Simulation summary

## W vacancy on the Si/W-terminated (103) surface of C11b WSi$_{2}$, ideal cut
DFT (r2SCAN) results
remark: not checked against measurements; a lower path may exist; may not be converged with the cell's size; uses lower magnetic states in which it wasn't relaxed; this ideal face wouldn't be stable in equilibrium
Vineyard prefactor for hopping along [010]: 5.4 THz
unstable-mode frequency at the saddle point, [010] hop (magnitude): 2.1 THz